First-principles data

formula, symmetry, system, functional, remark, result
Al5NAs2Sb2, "R3m, no. 160", on the lattice of Ga5NAs2Sb2, hybrid DFT (HSE06), -, DOS within ~0.2 eV of E_F 0.065 states/eV per atom
Ta3W, "Immm, no. 71", -, DFT (r2SCAN), -, DOS within ~0.2 eV of E_F 0.881 states/eV per atom; average v_F 5.181 10⁵ m/s; Hill shear modulus 83.53 GPa; Young's modulus (Voigt–Reuss–Hill average) 223.2 GPa; Poisson's ratio (Voigt–Reuss–Hill average) 0.336; longitudinal sound speed in the polycrystalline material 4.421 km/s
Ta2HfS2Se4, P3m1, at 4 GPa, DFT (LDA), -, DOS within ~0.2 eV of E_F 0.590 states/eV per atom
La2Pt2CuAuZn4, "P-4m2, no. 115", +2.25% uniaxial strain along [110], DFT (PBEsol), -, DOS within ~0.2 eV of E_F 0.551 states/eV per atom; strain energy 0.827 meV per atom; uniaxial stress (tension positive) 0.477 GPa
VPtSe2Te2, "P-3m1, no. 164", -, r2SCAN+rVV10, -, DOS within ~0.2 eV of E_F 0.458 states/eV per atom; spin polarization around the Fermi energy 67.59 %; max. atomic spin moment m_s 1.704 μB
Hf6InGaN, "P3m1, no. 156", -, hybrid DFT (HSE06), -, DOS within ~0.2 eV of E_F 0.627 states/eV per atom
Co4Ag3, "R-3m, no. 166", +1.5% uniaxial strain along [11-20], BEEF-vdW, -, DOS within ~0.2 eV of E_F 0.654 states/eV per atom; spin polarization around the Fermi energy -55.94 %; max. atomic spin moment m_s 1.750 μB
Ba2IrO4, "I4/mmm, no. 139", "+2% biaxial strain in the (001) plane, other dimensions held", DFT (LDA), -, "DOS within ~0.2 eV of E_F 0.551 states/eV per atom; strain energy 12.32 meV per atom; average in-plane normal stress (+ tensile, − compressive) 6.646 GPa"
TiNb3C3, "R3m, no. 160", -, rMS-RPBEl, -, DOS within ~0.2 eV of E_F 0.540 states/eV per atom
RuSi, "P4/nmm, no. 129", -, GW (G₀W₀@PBEsol), -, DOS within ~0.2 eV of E_F 0.404 states/eV per atom; average v_F 4.524 10⁵ m/s
AgPdSn, "F-43m, no. 216", -, PBEsol+SOC, -, DOS within ~0.2 eV of E_F 0.441 states/eV per atom; average v_F 9.983 10⁵ m/s
TaTiAlMo5, I4mm, -, DFT (r2SCAN), -, DOS within ~0.2 eV of E_F 0.871 states/eV per atom
FePd2PtNi4, "Pmmm, no. 47", -, DFT (r2SCAN), -, DOS within ~0.2 eV of E_F 0.942 states/eV per atom; spin polarization around the Fermi energy -69.04 %; Hill shear modulus 84.28 GPa; Young's modulus (Voigt–Reuss–Hill average) 222.5 GPa; max. atomic spin moment m_s 3.314 μB; Poisson's ratio (Voigt–Reuss–Hill average) 0.320
ZrSnSe2Te2, "P-3m1, no. 164", -, HSE06+D3(BJ), -, DOS within ~0.2 eV of E_F 0.152 states/eV per atom
Ti3Cu4SiGe, "P-6, no. 174", -, r2SCAN-L, -, DOS within ~0.2 eV of E_F 0.475 states/eV per atom
Mg5Lu, "P4/mmm, no. 123", -, hybrid DFT (HSE06), -, DOS within ~0.2 eV of E_F 0.333 states/eV per atom
Yb3InC, "Pm-3m, no. 221", -1.5% uniaxial strain along [111], SCAN, -, DOS within ~0.2 eV of E_F 1.437 states/eV per atom
HfZn3Ga3, "R-3m, no. 166", -0.5% biaxial strain in the (0001) plane, DFT (r2SCAN), -, "DOS within ~0.2 eV of E_F 0.249 states/eV per atom; strain energy 0.628 meV per atom; average in-plane normal stress (+ tensile, − compressive) -1.186 GPa"
RuIr2Si2, "P-3m1, no. 164", -, LDA (VWN), -, DOS within ~0.2 eV of E_F 0.545 states/eV per atom
RhCo3Ag3Au, "P-4m2, no. 115", -, WC, -, DOS within ~0.2 eV of E_F 1.128 states/eV per atom; spin polarization around the Fermi energy -68.61 %; max. atomic spin moment m_s 1.824 μB
EuMnAlIn2, "P4/mmm, no. 123", -, hybrid DFT (HSE06), -, DOS within ~0.2 eV of E_F 0.326 states/eV per atom; spin polarization around the Fermi energy 9.79 %; max. atomic spin moment m_s 6.954 μB
Ru4CoAu4, "I4/mmm, no. 139", "-3.6% biaxial strain in the (100) plane, other dimensions held", optB88-vdW, -, DOS within ~0.2 eV of E_F 1.169 states/eV per atom; spin polarization around the Fermi energy -24.39 %; max. atomic spin moment m_s 1.670 μB
SrEuHg4Sn4, "P4mm, no. 99", -, DFT (PBEsol), doubtful, DOS within ~0.2 eV of E_F 0.394 states/eV per atom
Al2TeS, P4/mmm, on the lattice of Hg2TeS, DFT (LDA), -, DOS within ~0.2 eV of E_F 0.395 states/eV per atom; average v_F 8.073 10⁵ m/s
URuGa5, "P4/mmm, no. 123", +1.2% shear strain between [110] and [001], hybrid DFT (HSE06), not the ground state, DOS within ~0.2 eV of E_F 0.320 states/eV per atom; spin polarization around the Fermi energy -18.07 %; max. atomic spin moment m_s 1.845 μB
LiY2Cu2, P4/mbm, at 2 GPa, hybrid DFT (HSE06), doubtful, DOS within ~0.2 eV of E_F 0.715 states/eV per atom
Cr8Co, "I4/mmm, no. 139", +1.2% uniaxial strain along [100], DFT (r2SCAN), -, DOS within ~0.2 eV of E_F 0.781 states/eV per atom; spin polarization around the Fermi energy 17.20 %; max. atomic spin moment m_s 1.728 μB
CuAsSe4, C2/m, -, r2SCAN+D3(BJ), -, DOS within ~0.2 eV of E_F 0.506 states/eV per atom
Ir7Pd2, "P-62m, no. 189", -, DFT (r2SCAN), -, DOS within ~0.2 eV of E_F 1.282 states/eV per atom; Hill shear modulus 70.36 GPa; Young's modulus (Voigt–Reuss–Hill average) 196.4 GPa; C11 414.5 GPa; C12 340.9 GPa; C13 182.8 GPa
V3CP, "Cmcm, no. 63", +1% biaxial strain in the (001) plane, DFT (LDA), -, DOS within ~0.2 eV of E_F 0.755 states/eV per atom
GdGa2Sb, "P4/mmm, no. 123", -, r2SCAN+SOC, -, DOS within ~0.2 eV of E_F 0.334 states/eV per atom; max. atomic spin moment m_s 6.772 μB; maximum absolute site-resolved orbital moment m_orb 0.007 μB
Au4CuZnGa2, P4/mmm, -, vdW-DF-cx, -, DOS within ~0.2 eV of E_F 0.295 states/eV per atom